Simulation summary

Cd2 Pb1 Sn1 Te4 (space group Pmmm) by LDA -> DOS within ~0.2 eV of E$_F$ 0.222 states/eV per atom
ordered Y$_2$CoIn$_{0.5}$Ga$_{1.5}$ (space group Cm), +3% uniaxial strain along [010], other dimensions held by LDA -> DOS within ~0.2 eV of E$_F$ 0.969 states/eV per atom
Al1 Au4 Ca5 (space group P4/mmm) by MS-B86bl -> DOS within ~0.2 eV of E$_F$ 0.643 states/eV per atom
Nb2Ta3Mo4 (space group P-3m1) by AM05 -> DOS within ~0.2 eV of E$_F$ 0.747 states/eV per atom
Ag1 Co4 Ru5 (space group P4/mmm), +2% uniaxial strain along [100] by PBEsol -> DOS within ~0.2 eV of E$_F$ 1.238 states/eV per atom, spin polarization P close to the Fermi level -10.82 %, largest local magnetic moment (spin contribution) 0.938 Bohr magnetons, strain energy per atom 4.642 meV per atom, uniaxial stress (tension positive) 6.045 GPa
Hf3 Rh1 Sb2 Zr3 (space group P-62m) by MS0 -> DOS within ~0.2 eV of E$_F$ 0.679 states/eV per atom
Mo3 Ru5 (space group P4/mmm), on the lattice of W5Mo3 by LDA -> DOS within ~0.2 eV of E$_F$ 1.115 states/eV per atom
Au2 Ga1 Mg1 (space group P6$_3$/mmc) by WC -> DOS within ~0.2 eV of E$_F$ 0.222 states/eV per atom